First-principles data

Cd$_{3}$Hg$_{2}$S$_{4}$Te (R3m, no. 160) was studied in PET-MAD-S 1.6 (machine-learned potential), where its minimum optical phonon frequency ω$_{min}$ at the Γ point (imaginary modes negative) equals 20.11 1/cm.
Within PBEsol, Ta$_{2}$W$_{3}$Mo$_{4}$ (P$\bar{3}$m1, no. 164) is found to have a minimum optical phonon frequency ω$_{min}$ at the Γ point (imaginary modes negative) of 118.0 1/cm, an ab-plane electron-phonon resistivity at 300 K of 6.024 μΩ-cm, an e-ph resistivity at 300 K (I ∥ c) of 6.516 μΩ-cm, an electron-phonon interaction constant lambda of 0.231 and an average distance an electron travels between collisions at 300 K of 18.06 nm.
Within LDA, sodium hydrogen selenide (NaHSe) (P2$_{1}$/m, no. 11) is found to have a minimum optical phonon frequency ω$_{min}$ at the Γ point (imaginary modes negative) of 48.70 1/cm, a one-third of the trace of the high-frequency dielectric tensor of 4.353 and a zero-frequency electronic refractive index (directional average) of 2.086.
Within r2SCAN, ScAlN2 (R-3m) (at 10 GPa) is found to have a minimum optical phonon frequency ω$_{min}$ at the Γ point (imaginary modes negative) of 244.8 1/cm, an isotropic average of the lattice thermal conductivity tensor at 300 K of 39.47 W m-1 K-1, a lattice thermal conductivity perpendicular to the c axis at 300 K of 39.24 W m-1 K-1, a c-axis phonon thermal conductivity κ$_{ph}$ at T = 300 K of 39.94 W m-1 K-1 and an isotropic average of the lattice thermal conductivity tensor at 300 K in the absence of isotopic disorder of 39.49 W m-1 K-1.